Within HSE06, Al on Hf's site next to Mg on Hf's site in HfO2 (space group Pca21) is found to have an E_bind (energy cost of separating the pair) for E_F = E_v + E_g/2 of -0.11 eV and an E_bind (energy cost of separating the pair) for n-type limit, E_F = E_c of -0.11 eV.